When hexagonal iron germanide is calculated with HSE, the magnetization M is 1.2 μ_B/atom. In the lab, FeGe (B20, P213) shows a saturation moment per atom of 0.5 μB (bulk, field-saturated helimagnet).